First-principles data

crystal  space group  theory  remark  energy of mixing from BaTiO3 and SrTiO3 in the Pm-3m structure [meV/atom]
Ba₂SrTi₃O₉  P3̄m1  LAK  doubtful: it includes the strain energy of another functional's geometry  5.181